Computed values

Crystal, Space group, System, Functional, Calculated band gap [eV]
Al4MnCu, P4/mmm, on the lattice of Ti4MnCu, PBEsol, 0.00